formula & space group & method & magnetization M [μ_B/atom] \\
\hline
hexagonal Nb$_{2}$Re$_{2}$Fe$_{3}$ & P6/mmm & DFT-r2SCAN & 0.00 \\
trigonal K$_{6}$AsI$_{3}$ & P$\bar{3}$1c & DFT-PBE & 0.00 \\
tetragonal Tl$_{2}$PdSnSe$_{4}$ & I4/mcm & r2SCAN+rVV10 & 0.00 \\
monoclinic LiAuS$_{2}$ & C2/m & DFT-HSE06 & 0.00 \\
hexagonal SnTa$_{3}$S$_{6}$ & P6$_{3}$/mcm & DFT-r2SCAN & 0.00 \\
monoclinic strontium iron tungstate & P2$_{1}$/c & r2SCAN+U & 0.00 \\
perovskite CoInO$_{3}$ & Pnma & DFT-PBE & 0.00 \\
orthorhombic vanadium oxydifluoride & Ima2 & r2SCAN+U+rVV10 & 0.00 \\